Q: What does ωB97M-V//r2SCAN+rVV10 give for the reaction AlI* + F* + HI(g) → AlI2* + HF(g) at a top Al atom (originally bonded to 5 F) on α-AlF3(01-12), five-coordinated site (cell area 1.92 nm²) (remark: not checked against measurements; a state may be metastable)?
A: The reaction energy ΔE for taking up the ligand is 1.19 eV.

Task: estimate the rev-vdW-DF2//r2SCAN+rVV10 result for the reaction Hf* + F* + CH3COOH(g) → Hf(CH3COO)* + HF(g) at a top Hf atom (originally bonded to already come out onto the surface, 6.3 Å from its site, and has 6 F) on fluorinated m-HfO2(-111) with 18.3 F/nm² (rebuilt surface structure, A_cell = 1.31 nm²) (remark: not checked against measurements; a state may be metastable; the surface has many rebuilt forms, and lower ones may exist; the surface is metastable, as it has a lower form).
Answer: reaction energy ΔE for taking up the ligand -0.07 eV

Task: estimate the ωB97M-V//r2SCAN+rVV10 result for the reaction Al(C2H5)2* + F* + C2H6(g) → Al(C2H5)3* + HF(g) at a top Al atom (originally bonded to 3 O and 3 F) on fluorinated alpha-Al2O3(0001), 15.3 F/nm² (cell area 1.37 nm²) (remark: not checked against measurements).
Answer: reaction energy ΔE for taking up the ligand 3.14 eV